First-principles data

Task: estimate the r²SCAN+rVV10 result for the etch step (*O)Si(CH3)3 + H2O(g) → *OH + Si(CH3)3(OH)(g) (H2O breaking the last Si-O back bond) on α-cristobalite SiO2(101) at a single-silanol coverage of 4.9 groups/nm² (computational cell spanning 1.63 nm² in the surface plane).
Answer: zero-point energy correction to the barrier relative to the adsorbed reactant -0.03 eV, zero-point energy difference, transition state minus isolated reactants 0.10 eV, ΔE_ZPE of adsorption into the pre-reaction state 0.13 eV and zero-point correction ΔE_ZPE to the energy of reaction from isolated reactants to isolated products 0.03 eV

Task: estimate the r²SCAN+rVV10 result for the reaction Si2H5* + H* → SiH2* + SiH4(g) (elimination from an adsorbed fragment; the group's SiH3 leaves with the other site's H, and its Si atom bonds to that site) at the two atoms of one dimer (Si-Si2H5 and Si-H) on otherwise H-terminated Si(001)-(2×1) (cell cross-section 2.36 nm² parallel to the surface).
Answer: zero-point correction to the activation barrier -0.11 eV and ΔZPE of reaction (to separated products) -0.05 eV